Calculated properties

| Formula | Space group | System | Functional | Lower vibrational energy ħω of F perpendicular to the migration path (host atoms fixed) [meV] | Energy ħω of the higher of the two F modes transverse to the diffusion path (frozen lattice) [meV] |
|---|---|---|---|---|---|
| molybdenum silicide MoSi₂ | #139 | F diffusing interstitially, at the highest saddle for diffusion in three dimensions, F next to 2 Si and 2 Mo | r2SCAN | 55 | 67 |